Calculated properties

When the two-step Ru(C$_6$H$_6$)(1,3-CHD) → HCOOH dosing sequence for thermal atomic layer deposition of Ru on the (10-11) face of Ru (doses: 10 Pa for 2 s then 100 Pa for 10 s, with 5 s purges, chd: 1,3-cyclohexadiene) is calculated with a mean-field microkinetic model on optB88-vdW//rev-vdW-DF2 (worse than guessing on published processes) (remark: this model missed its lab check; the model has no sink for the precursor's carbon, so any that stays limits growth; self-limited growth), the net Ru GPC at 400 °C is 1.4 atoms/nm².